When KAgPtF6 [P-31c] is calculated with r²SCAN, the per-atom electron population of the occupied F(2p) states is 5.6 and the normalized first moment of the occupied F 2p projected density of states about the VBM is -3.78 eV.